Computed values

Compound	Space group	Case	Functional	4th shortest Au···N contact distance among N atoms adjacent to Au or to its initial position [Å]	Radial force constant for the 4th shortest Au–N contact (counting N atoms neighbouring Au or its unrelaxed site) [eV/Å²]	Distance r(Au–Si) to the nearest Si (counting atoms neighbouring Au or its initial position) [Å]	Au–Si bond-stretching force constant (closest Si atom among the neighbours of Au and of its original site) [eV/Å²]
beta-Si3N4	No. 176	Au_Si defect, charge -3, Au relaxed off the site	r²SCAN	2.43	2.3	2.43	5.3